DFT results

r2SCAN predicts that the (001) surface of TiTaGe [P4/nmm] has a surface energy σ of 1.84 J m⁻².
r2SCAN predicts that the (110) surface of Bi2MoO6 [Aea2] has a surface energy σ of 0.57 J m⁻².
r2SCAN gives MgTaPt₆ [P4/mmm, No. 123] an enthalpy of formation of -0.77 eV atom⁻¹.
r2SCAN gives RbInTe₂ [I4/mcm, No. 140] a density ρ of 5.06 g/cc, an energy relative to the most stable decomposition products of -65 meV per atom and an energy of cohesion of 2.83 eV atom⁻¹.